Within SevenNet-0 (machine-learned potential), cubic InFeO₃ [Pm3̄m, cubic] is found to have a longitudinal speed of sound in a polycrystal of 5.241 km/s, a transverse speed of sound in a polycrystal of 2.453 km/s and an elastic Debye temperature of 365.4 K.
Within GGA-PBE, B1 LaP is found to have a longitudinal speed of sound in a polycrystal of 5.094 km/s, a transverse speed of sound in a polycrystal of 2.962 km/s and an elastic Debye temperature of 323.5 K.
orthorhombic B₄P₂AsSb [Pmm2, orthorhombic] was studied in GGA-PBEsol, where its longitudinal speed of sound in a polycrystal equals 8.181 km/s, its transverse speed of sound in a polycrystal equals 5.213 km/s and its elastic Debye temperature equals 716.7 K.
cubic PbCl₂ [Fm3̄m, cubic] was studied in SevenNet-0 (machine-learned potential), where its longitudinal speed of sound in a polycrystal equals 2.937 km/s, its transverse speed of sound in a polycrystal equals 1.324 km/s and its elastic Debye temperature equals 143.8 K. In experiments on PbCl2 (orthorhombic, Pnma), the longitudinal speed of sound is 2.698 km/s (single crystal, 298 K, isotropic Hill average from single-crystal elastic constants, Brillouin scattering), the transverse speed of sound is 1.323 km/s (298 K, isotropic Hill average from single-crystal constants, Brillouin scattering elastic constants) and the Debye temperature is 148.7 K (298 K, from elastic constants, from Hill average velocities, Brillouin scattering elastic constants).